Simulation summary

LaPd2Si2 in I4/mmm, #139 was studied in r2SCAN meta-GGA, where its crystal density equals 7.41 g/cm^3, its cohesive energy equals 5.25 eV/atom and its Fermi-level density of states equals 0.46 per eV per atom.
K2Ag2SnTe4 in Ibam was studied in r2SCAN meta-GGA, where its crystal density equals 4.94 g/cm^3, its E_hull (compound itself excluded from the hull) equals 7 meV atom⁻¹ and its cohesive energy equals 2.79 eV/atom. In the lab, K2Ag2SnTe4 (tetragonal) shows a density of 5.417 g/cm³ (single crystal, calculated from X-ray cell).